DFT results

monoclinic ordered Sn0.4Ge0.3Si0.3 (Cm), Bi replacing Ge (site 1 of 3), site fraction 1/9
functional: optPBE-vdW
remark: doubtful: it includes the strain energy of another functional's geometry
substitution energy E_sub: 0.66 eV

tetragonal Ti2In5 (P4/mbm), (100) facet, film thickness 14.9 Å
functional: v2-sregTM
DOS within ~0.2 eV of EF: 0.896 states/eV per atom

trigonal IrCo4Ag3 (P3m1)
functional: HSE
magnetization M: 1.07 μB/atom

monoclinic Tl2SnF2BrCl3 (C2)
functional: HSE
computed Eg: 3.67 eV